Calculations on CsRbO8BrCl (space group R3m) with PBEsol yield an absorption edge at α = 10 μm⁻¹ of 4.922 eV, a R at 589 nm of 7.032 %, a refractive index at 589 nm of 1.722, an Im(ñ) at 589 nm of 0.000, a refractive index at 193 nm of 2.140 and an Im(ñ) at 193 nm of 0.073. With HSE06, we obtain for NaP3O8 (space group C2/m) an absorption edge at α = 10 μm⁻¹ of 8.597 eV, a R at 589 nm of 4.703 %, a refractive index at 589 nm of 1.554, an Im(ñ) at 589 nm of 0.000, a refractive index at 193 nm of 1.668 and an Im(ñ) at 193 nm of 0.000. With evGW@r²SCAN, we obtain for GaB4N3P2 (space group R3m) an absorption edge at α = 10 μm⁻¹ of 5.253 eV, a R at 589 nm of 18.64 %, a refractive index at 589 nm of 2.519, an Im(ñ) at 589 nm of 0.000, a refractive index at 193 nm of 3.468 and an Im(ñ) at 193 nm of 0.797. With PBEsol, we obtain for BaLi4Sb2 (space group R-3m) (+2.25% shear strain between [0001] and [11-20]) an absorption edge at α = 10 μm⁻¹ of 1.490 eV, a R at 589 nm of 38.15 %, a refractive index at 589 nm of 3.659, an Im(ñ) at 589 nm of 1.399, a refractive index at 193 nm of 0.824 and an Im(ñ) at 193 nm of 1.794. Calculations on CdZn3O4 (space group R-3m) (+2% biaxial strain in the (0001) plane, other dimensions held) with HSE06 yield an absorption edge at α = 10 μm⁻¹ of 3.452 eV, a R at 589 nm of 14.36 %, a refractive index at 589 nm of 2.220, an Im(ñ) at 589 nm of 0.001, a refractive index at 193 nm of 2.245 and an Im(ñ) at 193 nm of 0.710. When unstrained ZnO (zincite, P63mc) is measured, the refractive index is 2.013 (at 589 nm). With r2SCAN, we obtain for ZnO (space group P3m1) (+2.4% uniaxial strain along [11-20], other dimensions held) an absorption edge at α = 10 μm⁻¹ of 2.983 eV, a R at 589 nm of 12.71 %, a refractive index at 589 nm of 2.049, an Im(ñ) at 589 nm of 0.305, a refractive index at 193 nm of 2.018 and an Im(ñ) at 193 nm of 0.433. With TASK, we obtain for Ca2TiGeO6 (space group I4/m) an absorption edge at α = 10 μm⁻¹ of 4.405 eV, a R at 589 nm of 12.49 %, a refractive index at 589 nm of 2.093, an Im(ñ) at 589 nm of 0.000, a refractive index at 193 nm of 2.073 and an Im(ñ) at 193 nm of 0.493. Calculations on HfZrTi2O8 (space group P-42m) with TASK yield an absorption edge at α = 10 μm⁻¹ of 3.608 eV, a R at 589 nm of 17.32 %, a refractive index at 589 nm of 2.425, an Im(ñ) at 589 nm of 0.000, a refractive index at 193 nm of 2.385 and an Im(ñ) at 193 nm of 1.060. Calculations on Ba2Ca4TiO8 (space group I4/mmm) (on the lattice of Ba2Sr4TiO8) with r2SCAN yield an absorption edge at α = 10 μm⁻¹ of 3.736 eV, a R at 589 nm of 11.80 %, a refractive index at 589 nm of 2.046, an Im(ñ) at 589 nm of 0.000, a refractive index at 193 nm of 2.079 and an Im(ñ) at 193 nm of 0.901. Calculations on PdGeTe3 (space group C2/m) with r²SCAN+rVV10 yield an absorption edge at α = 10 μm⁻¹ of 1.333 eV, a R at 589 nm of 47.75 %, a refractive index at 589 nm of 3.614, an Im(ñ) at 589 nm of 2.526, a refractive index at 193 nm of 1.566 and an Im(ñ) at 193 nm of 1.954. With PBEsol, we obtain for M'-type LuTaO4 (-0.75% biaxial strain in the (010) plane) an absorption edge at α = 10 μm⁻¹ of 4.542 eV, a R at 589 nm of 16.33 %, a refractive index at 589 nm of 2.356, an Im(ñ) at 589 nm of 0.000, a refractive index at 193 nm of 2.406 and an Im(ñ) at 193 nm of 1.072. With r2SCAN, we obtain for Pb3Te2Br2 (space group C2/m) an absorption edge at α = 10 μm⁻¹ of 2.039 eV, a R at 589 nm of 39.61 %, a refractive index at 589 nm of 4.311, an Im(ñ) at 589 nm of 0.589, a refractive index at 193 nm of 0.904 and an Im(ñ) at 193 nm of 1.188. Calculations on NaBrF2 (space group R-3m) with DD-RSH-CAM yield an absorption edge at α = 10 μm⁻¹ of 9.432 eV, a R at 589 nm of 3.795 %, a refractive index at 589 nm of 1.484, an Im(ñ) at 589 nm of 0.000, a refractive index at 193 nm of 1.605 and an Im(ñ) at 193 nm of 0.001. With HSEsol, we obtain for Mg2Ti2Ir2InAl (space group P-4m2) (+1% biaxial strain in the (001) plane) an absorption edge at α = 10 μm⁻¹ of 1.878 eV, a R at 589 nm of 53.91 %, a refractive index at 589 nm of 6.179, an Im(ñ) at 589 nm of 1.446, a refractive index at 193 nm of 1.561 and an Im(ñ) at 193 nm of 2.626. Calculations on CS2 (space group Cmce) (-2.4% biaxial strain in the (001) plane) with HLE16 yield an absorption edge at α = 10 μm⁻¹ of 3.729 eV, a R at 589 nm of 12.59 %, a refractive index at 589 nm of 2.100, an Im(ñ) at 589 nm of 0.000, a refractive index at 193 nm of 1.027 and an Im(ñ) at 193 nm of 0.004. Calculations on AgGaSeSO8 (space group C2/m) (C2/m order with 100% unlike pairs) with PBEsol yield an absorption edge at α = 10 μm⁻¹ of 4.008 eV, a R at 589 nm of 12.22 %, a refractive index at 589 nm of 2.068, an Im(ñ) at 589 nm of 0.103, a refractive index at 193 nm of 1.983 and an Im(ñ) at 193 nm of 0.546. With PBEsol, we obtain for BaSrTl2I6 (space group R3) (+4.5% uniaxial strain along [0001], other dimensions held) an absorption edge at α = 10 μm⁻¹ of 3.636 eV, a R at 589 nm of 14.81 %, a refractive index at 589 nm of 2.251, an Im(ñ) at 589 nm of 0.000, a refractive index at 193 nm of 1.371 and an Im(ñ) at 193 nm of 1.335. With rev-vdW-DF2, we obtain for CN2OS2 (space group P212121) an absorption edge at α = 10 μm⁻¹ of 2.504 eV, a R at 589 nm of 18.49 %, a refractive index at 589 nm of 2.509, an Im(ñ) at 589 nm of 0.000, a refractive index at 193 nm of 1.569 and an Im(ñ) at 193 nm of 0.805. With LDA, we obtain for SbSeBr (space group P3m1) an absorption edge at α = 10 μm⁻¹ of 1.838 eV, a R at 589 nm of 39.87 %, a refractive index at 589 nm of 4.309, an Im(ñ) at 589 nm of 0.690, a refractive index at 193 nm of 0.807 and an Im(ñ) at 193 nm of 1.725. With r²SCAN0, we obtain for PbZn5S4Te2 (space group R3) an absorption edge at α = 10 μm⁻¹ of 4.372 eV, a R at 589 nm of 17.94 %, a refractive index at 589 nm of 2.470, an Im(ñ) at 589 nm of 0.000, a refractive index at 193 nm of 2.849 and an Im(ñ) at 193 nm of 2.089. With RS-DDH, we obtain for LuScCu2O2Se2 (space group P4mm) (-4.5% uniaxial strain along [110]) an absorption edge at α = 10 μm⁻¹ of 2.768 eV, a R at 589 nm of 26.04 %, a refractive index at 589 nm of 3.084, an Im(ñ) at 589 nm of 0.004, a refractive index at 193 nm of 2.908 and an Im(ñ) at 193 nm of 1.674. Calculations on GeCO4 (space group I-4) with optPBE-vdW yield an absorption edge at α = 10 μm⁻¹ of 5.827 eV, a R at 589 nm of 7.937 %, a refractive index at 589 nm of 1.784, an Im(ñ) at 589 nm of 0.000, a refractive index at 193 nm of 2.131 and an Im(ñ) at 193 nm of 0.879. Calculations on Mg2AsN3 (space group Cmc21) with r2SCAN yield an absorption edge at α = 10 μm⁻¹ of 4.606 eV, a R at 589 nm of 13.89 %, a refractive index at 589 nm of 2.188, an Im(ñ) at 589 nm of 0.000, a refractive index at 193 nm of 2.596 and an Im(ñ) at 193 nm of 0.852. Calculations on Ca2MgMoO6 (space group C2/m) with r2SCAN yield an absorption edge at α = 10 μm⁻¹ of 3.235 eV, a R at 589 nm of 18.05 %, a refractive index at 589 nm of 2.478, an Im(ñ) at 589 nm of 0.000, a refractive index at 193 nm of 1.611 and an Im(ñ) at 193 nm of 0.085. Calculations on YScGa2N4 (space group I-4m2) with PBEsol yield an absorption edge at α = 10 μm⁻¹ of 2.653 eV, a R at 589 nm of 31.82 %, a refractive index at 589 nm of 3.586, an Im(ñ) at 589 nm of 0.080, a refractive index at 193 nm of 2.169 and an Im(ñ) at 193 nm of 2.229. Calculations on AgInOS (space group P21/c) with r2SCAN (remark: doubtful) yield an absorption edge at α = 10 μm⁻¹ of 3.108 eV, a R at 589 nm of 19.53 %, a refractive index at 589 nm of 2.566, an Im(ñ) at 589 nm of 0.196, a refractive index at 193 nm of 1.811 and an Im(ñ) at 193 nm of 1.324. With HSE06, we obtain for CsSbN2 (space group Fd-3m) an absorption edge at α = 10 μm⁻¹ of 3.211 eV, a R at 589 nm of 15.38 %, a refractive index at 193 nm of 1.985 and an Im(ñ) at 193 nm of 0.627. With M11-L, we obtain for Ir8Te5S7 (space group P1) an absorption edge at α = 10 μm⁻¹ of 1.679 eV, a R at 589 nm of 41.13 %, a refractive index at 589 nm of 4.361, an Im(ñ) at 589 nm of 0.944, a refractive index at 193 nm of 2.078 and an Im(ñ) at 193 nm of 1.827. With r2SCAN, we obtain for Lu2Pb2O7 (space group Fd-3m) (on the lattice of Lu2Ru2O7) an absorption edge at α = 10 μm⁻¹ of 3.442 eV, a R at 589 nm of 15.98 %, a refractive index at 589 nm of 2.332, an Im(ñ) at 589 nm of 0.001, a refractive index at 193 nm of 2.058 and an Im(ñ) at 193 nm of 0.585. Calculations on orthorhombic SiS2 (space group Ibam) (-3% biaxial strain in the (010) plane) with r²SCAN+D3(BJ) yield an absorption edge at α = 10 μm⁻¹ of 4.392 eV, a R at 589 nm of 14.66 %, a refractive index at 589 nm of 2.241, an Im(ñ) at 589 nm of 0.000, a refractive index at 193 nm of 2.980 and an Im(ñ) at 193 nm of 1.367. With MN12-SX, we obtain for LiSeAsS (space group Cm) (+0.5% biaxial strain in the (100) plane) an absorption edge at α = 10 μm⁻¹ of 1.061 eV, a R at 589 nm of 35.55 %, a refractive index at 589 nm of 2.784, an Im(ñ) at 589 nm of 1.721, a refractive index at 193 nm of 2.034 and an Im(ñ) at 193 nm of 1.366. With HSE06, we obtain for Ruddlesden–Popper K3Cd2F7 (space group I4/mmm) an absorption edge at α = 10 μm⁻¹ of 7.316 eV, a R at 589 nm of 2.959 %, a refractive index at 589 nm of 1.415, an Im(ñ) at 589 nm of 0.000, a refractive index at 193 nm of 1.572 and an Im(ñ) at 193 nm of 0.001.